Computed values

| crystal | symmetry | case | theory | remark | result |
|---|---|---|---|---|---|
| InVO4 | I41/a | - | r2SCAN | - | E_f -2.26 eV/atom |
| ScSb5Se6Te3 | Cm | free-standing 2D crystal, layer count 2 | HSE06+D3 | doubtful | ionization potential 4.22 eV |
| GeBi2Se4 | R-3m | neutral Se-on-Bi antisite, under +0.8% of biaxial strain in the (0001) plane (on the ordered crystal's own axes), 28-atom cell, from the pure elements | BLYP | doubtful: it includes the strain energy of another functional's geometry | energy of formation -0.76 eV |
| W2GaSi3 | P4mm | neutral W vacancy defect (next to 4 Ga and 6 Si), periodic cell with 24 atoms | vdW-DF3-opt1 | - | density of states within about 0.4 eV of the Fermi energy 0.407 states/eV per atom |